δ-HAlO2 (Pmn2_1) (P = 10 GPa) was studied in HSE06@PBE, where its calculated Eg equals 8.23 eV.
Within PBE+U, orthorhombic RbCoZrF7 (Cmcm) is found to have a magnetization M of 0.30 μB/atom.